- AuAlS2 in #49: LDA (remark: doubtful: it relaxed to a cell whose proportions differ from the given one's by over 8%) ΔH_f -0.8 eV/atom
- CuSnBi in #186: WC (remark: doubtful: it includes the strain energy of another functional's geometry) ΔH_f 0.1 eV/atom
- Y2AlInO6 in #8: r2SCAN ΔH_f -3.2 eV/atom
- TiVNi in #107: r2SCAN+rVV10 ΔH_f -0.1 eV/atom
- V2RhC in #194: LDA ΔH_f -0.5 eV/atom
- Rb3I2ClF6 in #12: PBEsol ΔH_f -1.9 eV/atom
- Al4InP3Se3 in #25: r2SCAN ΔH_f -0.8 eV/atom
- ordered Mo0.5W1.5Ta in #123: optB88-vdW (remark: doubtful: it includes the strain energy of another functional's geometry) ΔH_f -0.1 eV/atom
- Zr2ZnC in #194: AM05 (remark: doubtful: it includes the strain energy of another functional's geometry) ΔH_f -0.5 eV/atom
- AlB5P5As in #6: LDA (remark: doubtful: it includes the strain energy of another functional's geometry) ΔH_f -0.2 eV/atom
- Ba2AuP in #225: PBEsol ΔH_f -0.9 eV/atom
- potassium nitrate in #160: LDA (remark: doubtful: it includes the strain energy of another functional's geometry) ΔH_f -1.3 eV/atom [measured: KNO3 (niter, Pnma): formation enthalpy = -494.5 kJ/mol (298 K)]